{"compound": "HfO2: the (−111) surface of monoclinic HfO2 with 1 C, 2 F and 3 H added, structure b0b375", "method": "PBEsol", "energy relative to the initial configuration [eV]": -0.47}
{"compound": "NiAs-type ScTe", "space_group": "P63/mmc", "system": "(10-10) surface", "method": "r²SCAN+rVV10", "electron work function [eV]": 3.77}